Simulation summary

Formula	Space group	Functional	N(E) within ~0.4 eV of E_F [states/eV per atom]
RhAl3	P42/mnm	MS2	0.219